A surface Ni atom (bonded to 5 Si, and to I of the adsorbate; level with the adsorbate-free surface's top heavy atom) beside reacted SiH2I2 (split into SiH2 (on Ni and Si), I (on Ni) and I (on Si)) on clean (010) face of orthorhombic NiSi (Pnma, shortest axis b) (adsorbate coverage of 0.89 per nm²) was studied in RPBE ΔSCF on r2SCAN+rVV10 geometries (remark: its lab check passed, but had no case like this; the thin slab distorts; the surface is metastable, as it has a lower form; other products may be lower), where its ΔBE(Ni 2p3/2) vs. the substrate peak equals -1.02 eV.